Computed values

[PBEsol] VC, (001)-cut slab, approx. thickness 8 Å, Ti instead of the outermost V: density of electronic states g(E) within roughly 0.2 eV on either side of the Fermi level = 0.349 states/eV per atom
[PBE] mohite (Cu2SnS3), (010)-oriented surface, d_slab = 5.7 Å: electron affinity χ = 4.93 eV
[PBEsol] AlRhTa2O8 [Imm2, #44]: volumetric mass density = 8.019 g cm⁻³, average nearest-neighbor distance = 1.933 Å, unit-cell edge length a = 6.549 Å, b lattice parameter = 6.610 Å, c = 5.929 Å, average distance between Rh and its 6 nearest neighbours = 2.025 Å
[MACE-MPA-0 (machine-learned potential)] Ru2Ni [P-3m1, #164]: average volume per atom = 13.2 Å³/atom
[PBE+D3(BJ)] (110)-oriented Al surface, d_slab = 8.5 Å: surface energy γ = 1.42 J/m²; vs experiment: Al (Fm-3m): mean surface energy = 0.98 J/m² (solid-vapor surface)
[HSE06] Zn4Te3S [P-43m]: calculated band-gap energy = 1.89 eV
[r2SCAN] (110)-oriented rock-salt EuO surface, d_slab = 3.5 Å: WF = 2.26 eV; vs experiment: EuO (Fm-3m): work function = 2 eV
[PET-MAD-S 1.6 (machine-learned potential)] In2GaN2As [P3m1, #156]: average volume per atom = 17.5 Å³/atom
[r²SCAN+SOC] CuZnS2 [P3m1, #156], Au-for-Cu substitution, doped at 1 in 9, biaxially strained by +2% in the (0001) plane: density of electronic states g(E) within roughly 0.4 eV on either side of the Fermi level = 0.483 states/eV per atom
[PBEsol] GeSi3 [R-3], As substituting for Ge, 1 in 8 (remark: doubtful: it includes the strain energy of another functional's geometry): substitution energy E_sub = 0.14 eV
[rSCAN] (11-20)-oriented AlB2 surface [P6/mmm, #191], d_slab = 6.0 Å (remark: doubtful: it includes the strain energy of another functional's geometry): surface energy γ = 2.22 J/m²
[r2SCAN] HfSnSiGeO8 [Imm2, #44], Bi-for-Sn substitution, substituted fraction x = 1/4 (remark: doubtful): total magnetic moment per cell = 0.926 μ_B